{"formula": "thermal ALD of CoSi2 on Co/Si-terminated CoSi2(110) from Co(EtCp)2, then SiH3Cl", "case": "doses: 10 Pa for 2 s then 100 Pa for 10 s, with 5 s purges", "xc": "a mean-field microkinetic model on optB88-vdW//rev-vdW-DF2 (worse than guessing on published processes)", "remark": "this model missed its lab check; growth from the precursor alone may be false; the model has no sink for the precursor's carbon, so any that stays limits growth; saturation is unsure, as dense layers rebuild the surface; no growth of CoSi2, with solid SiC favoured; that may be false, as this functional puts deposition too far uphill", "net Co gain per ALD cycle at a substrate temperature of 400 °C [atoms/nm²]": 0.00, "net Si gain per ALD cycle at a substrate temperature of 400 °C [atoms/nm²]": 0.00}
{"formula": "thermal Co ALD on Co(0001) using Co(Me-amd)2 followed by SiH4", "case": "doses: 10 Pa for 2 s then 100 Pa for 10 s, with 5 s purges, Me-amd: N,N'-dimethylacetamidinate", "xc": "a mean-field microkinetic model on optB88-vdW//rev-vdW-DF2 (worse than guessing on published processes)", "remark": "this model missed its lab check; the model has no sink for the precursor's carbon, so any that stays limits growth; saturation is unsure, as dense layers rebuild the surface; no growth of Co, with solid Si favoured; that may be false, as this functional puts deposition too far uphill", "net Co gain per ALD cycle at a substrate temperature of 100 °C [atoms/nm²]": 0.00, "net Co gain per ALD cycle at a substrate temperature of 200 °C [atoms/nm²]": 0.00, "net Co gain per ALD cycle at a substrate temperature of 300 °C [atoms/nm²]": 0.00, "net Co gain per ALD cycle at a substrate temperature of 400 °C [atoms/nm²]": 0.00}